{"formula": "subsurface interstitial F under the Si/Ti-terminated C54-TiSi2(131) surface", "case": "axes a < b < c, 1.4 F atoms/nm², most stable site up to 2.15 Å deep", "xc": "RPBE on rescaled rev-vdW-DF2 geometries", "remark": "the same calculation in rev-vdW-DF2 missed its lab check on pure metals; a host atom moved far off its site; metastable, as a structure with a displaced host atom lies lower", "F absorption energy relative to gas-phase HF − ½ H2 (negative = exothermic) [eV]": 1.47, "ΔE relative to on-surface F [eV]": 3.30}
{"formula": "interstitial hydrogen just below the rhodium (110) surface", "case": "1.6 H atoms/nm², most stable site 2.15 to 4.3 Å deep", "xc": "r2SCAN+rVV10 on rescaled rev-vdW-DF2 geometries", "dissolution energy of hydrogen (reference: 0.5 H2 gas, negative means exothermic) [eV]": 0.30}
{"formula": "interstitial N in the subsurface of Al/Rh-terminated RhAl(110)", "case": "1.3 N atoms/nm², most stable site up to 2.15 Å deep", "xc": "r2SCAN+rVV10 on rescaled rev-vdW-DF2 geometries", "remark": "the same calculation in rev-vdW-DF2 missed its lab check on pure metals", "energy of absorption per N atom from NH3 gas with release of 3/2 H2 gas (negative if exothermic) [eV]": 2.84, "ΔE relative to on-surface N [eV]": 1.71}
{"formula": "interstitial fluorine just below the ruthenium (10-10) surface", "case": "1.4 F atoms/nm², most stable site 2.15 to 4.3 Å deep", "xc": "BEEF-vdW on rescaled rev-vdW-DF2 geometries", "remark": "the same calculation in rev-vdW-DF2 missed its lab check on pure metals", "F absorption energy relative to gas-phase HF − ½ H2 (negative = exothermic) [eV]": 5.79, "ΔE relative to on-surface F [eV]": 6.42}